According to r2SCAN, Au12Ge (gold germanide) (#204) has a mean Bader effective charge QB of Au of -0.05 e and a mean Bader effective charge QB of Ge of 0.59 e.
At the r2SCAN level, Bi2W3O10(TeO3)2 (#15) shows a G of 41.3 GPa, a modulus of elasticity in tension of 99.8 GPa, a Poisson's ratio of 0.21, a density ρ of 7.68 g/cc, a B of 55.2 GPa and a universal anisotropy factor AU of 0.64.
According to r2SCAN, CuCdSnO4 (copper cadmium tin oxide) (#74) has an electron density-of-states effective mass of 0.28 m0, an effective density of states for electrons at T = 300 K of 3.6e+18 per cm³, a ΔE to next CB (same spin) of 0.48 eV, a mh of 4.9 m0, a DOS effective mass m*_DOS (holes) of 6.7 m0 and a VB effective density of states at 300 K of 4.4e+20 per cm³.
According to r2SCAN, intermetallic Zr2PdPtAl2 (#187) has an elastic constant C11 of 266 GPa, an elastic constant C12 of 118 GPa, an elastic constant C13 of 109 GPa, an elastic constant C33 of 148 GPa and an elastic constant C44 of 35.2 GPa.
At the r2SCAN level, intermetallic YNi2Ga2 (#129) shows an yttrium electric field gradient (Vzz) of 3.27 ×10²¹ V/m² and an yttrium electric field gradient (EFG) asymmetry parameter of 0.00.
At the r2SCAN+rVV10 level, FrAuThTe3 (Cmcm) shows a mean Bader effective charge QB of Fr of 0.78 e, a mean Bader effective charge QB of Au of -0.40 e, a mean Bader effective charge QB of Th of 2.05 e and a mean Bader effective charge QB of Te of -0.81 e.
At the r2SCAN level, Sr2PtGe2 (strontium platinum germanide) (#12) shows a G of 30.1 GPa, a modulus of elasticity in tension of 76.5 GPa, a Poisson's ratio of 0.27, a density ρ of 6.63 g/cc, a B of 53.5 GPa and a universal anisotropy factor AU of 0.43.
At the r2SCAN+rVV10 level, Er2OBr3 (#12) shows a number of electrons in occupied 5d states per Er atom of 1.5, an erbium 5d band centre (filled states only, valence band top at zero) of -4.54 eV, a number of electrons in occupied 2p states per O atom of 4.9, an oxygen 2p band centre (filled states only, valence band top at zero) of -5.88 eV, a number of electrons in occupied 4p states per Br atom of 5.3 and a bromine 4p band centre (filled states only, valence band top at zero) of -4.83 eV.